First-principles data

r2SCAN on r2SCAN+rVV10 geometries predicts that a surface Hf atom (bonded to 6 O, and to Cl of the adsorbate; 3.2 Å below the adsorbate-free surface's top heavy atom) beside reacted SiMeCl3 (split into CH3Cl2Si (on O) and Cl (on Hf)) on am-HfO₂ with a surface OH concentration of 6.7 per nm² (adsorbate coverage of 0.84 per nm²) (remark: one small patch, and a learned potential made the glass; other products may be lower) has an initial-state Bader charge of Hf (no core hole) of 2.63 e and a Hf Bader charge (core-hole state, incl. hole charge) of 2.75 e.